We ran PBEsol on Nb4AsP3 [Pmm2] (+0.75% uniaxial strain along [010]) and found that its E<sub>strained</sub> − E<sub>unstrained</sub> is 0.616 meV atom⁻¹ and its applied uniaxial stress (σ > 0 for tension) is 1.774 GPa. We ran PBE on a 2D sheet of CdCl<sub>2</sub> (+2% uniaxial strain in its plane, at right angles to a shortest lattice vector) and found that its E<sub>strained</sub> − E<sub>unstrained</sub> is 1.104 meV atom⁻¹ and its σ<sub>2D</sub> (uniaxial, tensile positive) is 0.461 N/m. When gamma-BrCu [F-43m] (+1% biaxial strain in the (001) plane) is calculated with GFN1-xTB (tight binding), the E<sub>strained</sub> − E<sub>unstrained</sub> is 0.532 meV atom⁻¹ and the mean in-plane normal stress in the tension-positive convention is 0.346 GPa. When PbSi7C8 [R3m] (-1% biaxial strain in the (0001) plane) is calculated with PET-OMat-S (machine-learned potential), the E<sub>strained</sub> − E<sub>unstrained</sub> is 3.466 meV atom⁻¹ and the mean in-plane normal stress in the tension-positive convention is -4.944 GPa. When GaAl4As5 [R3m] (+1% biaxial strain in the (11-20) plane) is calculated with GFN1-xTB (tight binding), the E<sub>strained</sub> − E<sub>unstrained</sub> is 1.621 meV atom⁻¹ and the mean in-plane normal stress in the tension-positive convention is 1.168 GPa. We ran GFN1-xTB (tight binding) on Ge<sub>2</sub>Si<sub>2</sub>Sn [R3m] (-1.2% biaxial strain in the (0001) plane) and found that its E<sub>strained</sub> − E<sub>unstrained</sub> is 2.309 meV atom⁻¹ and its mean in-plane normal stress in the tension-positive convention is -1.275 GPa. We ran PBE on N<sub>7</sub>Nb<sub>6</sub>Ta [P-6m2] (+2.4% biaxial strain in the (0001) plane, other dimensions held) and found that its E<sub>strained</sub> − E<sub>unstrained</sub> is 28.27 meV atom⁻¹ and its mean in-plane normal stress in the tension-positive convention is 16.69 GPa. We ran PBE on In4SiGe3O14 [R-3m] (-3% uniaxial strain along [1-100]) and found that its E<sub>strained</sub> − E<sub>unstrained</sub> is 6.196 meV atom⁻¹ and its applied uniaxial stress (σ > 0 for tension) is -6.442 GPa. When O<sub>4</sub>SiSn [P2] (+1% uniaxial strain along [010]) is calculated with PET-OMat-S (machine-learned potential), the E<sub>strained</sub> − E<sub>unstrained</sub> is 0.161 meV atom⁻¹ and the applied uniaxial stress (σ > 0 for tension) is 0.325 GPa. When BrCsI<sub>2</sub>Sn perovskite [P4/mmm] (+1.5% biaxial strain in the (001) plane) is calculated with PET-OMAD-S (machine-learned potential), the E<sub>strained</sub> − E<sub>unstrained</sub> is 2.600 meV atom⁻¹ and the mean in-plane normal stress in the tension-positive convention is 0.615 GPa. We ran MACE-MPA-0 (machine-learned potential) on Al<sub>4</sub>CoNiRu<sub>2</sub> [Cmmm] (-2% biaxial strain in the (001) plane) and found that its E<sub>strained</sub> − E<sub>unstrained</sub> is 11.28 meV atom⁻¹ and its mean in-plane normal stress in the tension-positive convention is -7.128 GPa. We ran MEAM (force field) on rock-salt NTi (+3% biaxial strain in the (001) plane, other dimensions held) and found that its E<sub>strained</sub> − E<sub>unstrained</sub> is 39.19 meV atom⁻¹ and its mean in-plane normal stress in the tension-positive convention is 20.21 GPa.